DFT results

crystal & symmetry & method & remark & avg. NN distance rNN [Å] & average Hf-site bond length (6 nearest neighbors) [Å] \\
\hline
orthorhombic Hf2InO7Y & Imma, #74 & r2SCAN & doubtful: two programs disagree under PBEsol & 2.103 & 2.062 \\